DFT results

We ran r2SCAN+rVV10 on tetragonal TlInCl₂ (P4mm) and found that its K0 is 23 GPa. We ran DFT (r2SCAN) on orthorhombic Ba₃PO₂N₂H (Pnma) and found that its mean atomic volume is 17.3 Å3/atom. We ran DFT (r2SCAN) on tetragonal MnFe₂S₄ (I4̄) and found that its site magnetic moment (max.) is 4.12 μB and its net magnetization is 0.39 T. When CoSbSe (Pbca) is calculated with r2SCAN+rVV10, the formation energy is -0.32 eV atom⁻¹. We ran DFT (r2SCAN) on Tm2Re3Si4 (P21/c) and found that its formation energy is -0.64 eV atom⁻¹. We ran r2SCAN+rVV10 on RbY2Te3 (P63/mmc) (remark: the magnetic order is undecided) and found that its site magnetic moment (max.) is 0.08 μB, its net magnetization is 0.02 T, its absolute spin polarisation at the Fermi level is 17 % and its energy of the lowest non-ferromagnetic order relative to the ferromagnetic state is 3 meV per magnetic atom. We ran DFT (r2SCAN) on Co2GaSb (C2/m) and found that its formation energy is -0.03 eV atom⁻¹. When monoclinic Na₄PtHf₄N₆ (P2/m) is calculated with DFT (r2SCAN), the density ρ is 8.02 g/cm3, the signed distance to the hull of all other phases (positive above) is 90 meV per atom, the cohesive energy is 5.56 eV atom⁻¹ and the DOS(EF) is 0.05 per eV per atom. We ran hybrid DFT (HSE06) on cubic strontium pyroniobate (Fd3̄m) and found that its calculated Eg^dir is 2.24 eV. Experimentally, Sr2Nb2O7 (layered perovskite, Cmc21) has a band gap of 3.9 eV. We ran DFT (r2SCAN) on orthorhombic Na₂La₂Ag(BO₃)₃ (Ima2) and found that its K0 is 85 GPa. When Ag15Co15Pt2InSbO38 (P3) is calculated with r2SCAN+U+rVV10, the mean atomic volume is 11.2 Å3/atom. When BeSiO3 (Cc) is calculated with DFT (r2SCAN), the formation energy is -2.92 eV atom⁻¹. When the (11-20) surface of Cu7InAl6O14 (P63/m) is calculated with DFT (r2SCAN), the ionization potential (IP) is 4.68 eV. When monoclinic LuBiO₄ (P2/c) is calculated with DFT (r2SCAN), the mean atomic volume is 12.6 Å3/atom. We ran DFT (r2SCAN) on the (103) facet of orthorhombic La₂BiO₂ (Cmme) and found that its E_vac − EF is 3.13 eV. We ran DFT (r2SCAN) on a neutral Fe vacancy in LiFeIr3Al (Amm2) and found that its vacancy-induced Δμ_tot is 4.36 μB. When trigonal Na₂HfP₂ (P3̄m1) is calculated with DFT (r2SCAN), the density ρ is 4.54 g/cm3, the signed distance to the hull of all other phases (positive above) is 115 meV per atom and the cohesive energy is 3.83 eV atom⁻¹. When trigonal Ca₂Y₂Te₅ (P3̄m1) is calculated with r2SCAN+rVV10, the density ρ is 4.95 g/cm3, the signed distance to the hull of all other phases (positive above) is 42 meV per atom and the cohesive energy is 4.60 eV atom⁻¹. We ran r2SCAN+rVV10 on K4NbAlAs4 (I222) and found that its net magnetization is 0.00 μB/atom. When Y3Co2B2N3 (I4/mmm) is calculated with DFT (r2SCAN), the mean atomic volume is 11.9 Å3/atom. We ran r2SCAN+rVV10 on tetragonal Cs₂ZnInBi₂ (P4̄m2) and found that its formation energy is -0.39 eV atom⁻¹. When the (100) facet of orthorhombic LuNiSn (Pnma) (no spin) is calculated with DFT (r2SCAN), the surface energy γ is 1.45 J m-2. When the (111̄) facet of monoclinic Sr₅Si₂N₆ (C2/m) is calculated with DFT (r2SCAN), the surface energy γ is 0.75 J m-2. When Zr6Cu3P8 (R-3m) is calculated with DFT (r2SCAN), the formation energy is -1.14 eV atom⁻¹. We ran B3LYP on monoclinic Bi₂Si₂O₇ (C2/m) and found that its mean atomic volume is 14.3 Å3/atom. When the (101̄0) facet of hexagonal PaTc₃B₂ (P6/mmm) is calculated with DFT (r2SCAN), the surface energy γ is 2.20 J m-2. When orthorhombic RbCu(OH)₄ (Amm2) is calculated with r2SCAN+rVV10, the net magnetization is 0.00 μB/atom. When trigonal Mn₂Co₃Pd₇ (P3̄m1) is calculated with DFT (r2SCAN), the modulus of rigidity is 62 GPa and the E is 163 GPa. When Fe2MnGe (P21/m) is calculated with DFT (r2SCAN), the density ρ is 7.76 g/cm3, the cohesive energy is 4.19 eV atom⁻¹ and the DOS(EF) is 0.523 per eV per atom. We ran r2SCAN, of the electrons alone, at long wavelengths on tetragonal HfGe₂O₆ (P4₂/mnm) and found that its refractive index is 2.062 and its birefringence is 0.114. We ran DFT (r2SCAN) on monoclinic LiSbO₂ (C2/c) and found that its formation energy is -1.70 eV atom⁻¹. We ran DFT (r2SCAN) on tetragonal Mg₂PdF₆ (P4₂/mnm) and found that its site magnetic moment (max.) is 1.43 μB, its net magnetization is 0.00 T and its energy of the lowest non-ferromagnetic order relative to the ferromagnetic state is -5 meV per magnetic atom.